* AgZn₂AlTe₄ (I4̄2m): DFT-r2SCAN modulus of rigidity 21 GPa, elastic modulus 56 GPa
* AlOF (Pnma): DFT-HSE06 magnetic moment 0.00 Bohr magnetons per atom